Computed values

Calculations on the aqueous cleavage of the Sn-O bond of Sn(OH)3-OZn(OH)(H2O)2 (a cluster model of an oxide of In, Ga, Zn or Sn, such as IGZO or ITO) by HF with H3O⁺ (microsolvated by 3 additional H2O, c(preassociated etchant) = 1 mol/L, entering ligand first adds to the metal center) with ωB97M-V/SMD//B3LYP-D4 (remark: this method missed its lab check; includes the metal's uptake of water; the metal may hold too few waters; forms with a further bridge, which can be much lower, were left out) yield an electronic complexation energy (reactant complex minus separated reactants) of -239.9 kJ mol⁻¹.
With ωB97M-V/SMD//B3LYP-D4, we obtain for Si–F bond cleavage in Si(OH)3-F by H2O in aqueous solution (4 additional explicit water molecules, pure water, associative mechanism) (remark: this method missed its lab check) an electronic complexation energy (reactant complex minus separated reactants) of -55.4 kJ mol⁻¹, a TS1 electronic energy relative to the free reactants (Si-O bond forms) of -30.7 kJ mol⁻¹, an electronic energy of the first intermediate (adduct) relative to the separated reactants of -40.0 kJ mol⁻¹, an electronic energy of TS2 (H transfer) relative to the separated reactants of -23.4 kJ mol⁻¹, a ΔE_elec of INT2 (adduct) vs. separated reactants of -22.6 kJ mol⁻¹ and an electronic energy change from the separated reactants to transition state 3 (Si-F bond dissociation) of 4.4 kJ mol⁻¹.
Calculations on the aqueous cleavage of the Hf-O bond of HfF3-OHf(OH)3 (a cluster model of HfO2) by F⁻ (3 further explicit waters, etchant at 1 mol/L, a path on which the metal first binds the new group) with ωB97M-V/SMD//B3LYP-D4 (remark: this method missed its lab check; includes the metal's uptake of water; the metal may hold too few waters; forms with a further bridge, which can be much lower, were left out) yield an electronic complexation energy (reactant complex minus separated reactants) of -187.0 kJ mol⁻¹, a TS1 electronic energy relative to the free reactants (Hf-F bond forms) of -164.9 kJ mol⁻¹, an electronic energy of the pre-cleavage intermediate bearing a new non-water ligand on the metal, referenced to the free reactants of -257.6 kJ mol⁻¹, a TS2 electronic energy (Hf-O bond breaks, vs. free reactants) of -182.4 kJ mol⁻¹ and an electronic energy of the post-reactive complex measured from the reactants at infinite separation of -206.8 kJ mol⁻¹.
Calculations on the aqueous cleavage of the Si-Si bond of SiH(OH)-SiH2 in the ring SiH(OH)(SiH2)5 (a cluster model of amorphous silicon) by HF (associative attack at 1 molar etchant, with 3 more water molecules included explicitly) with ωB97M-V/SMD//B3LYP-D4 (remark: this method missed its lab check) yield an electronic complexation energy (reactant complex minus separated reactants) of -38.1 kJ mol⁻¹, an electronic energy ΔE of transition state 1 (2 hydrogen transfers and Si–F bond formation) referenced to the free reactants of -1.4 kJ mol⁻¹, an electronic energy of the first intermediate (adduct) relative to the separated reactants of -12.3 kJ mol⁻¹, an electronic energy of TS2 (Si–Si bond cleavage) relative to separated reactants of 23.0 kJ mol⁻¹, an electronic energy change from the isolated reactants to the second intermediate (bond cleaved, center bearing a new group) of 9.7 kJ mol⁻¹ and an electronic energy change from the separate reactants to transition state 3 (2 hydrogen transfers) of 19.1 kJ mol⁻¹.